{"compound": "CdTe", "system": "point defect Ru_Cd, charge +2, atom: Cd with 4 Te at 2.81 to 2.97 Å, 4.6 Å from the defect", "method": "r2SCAN", "Bader charge of Cd (ground state) [e]": 0.59, "change in the Bader charge of Cd (from the perfect crystal) [e]": -0.01}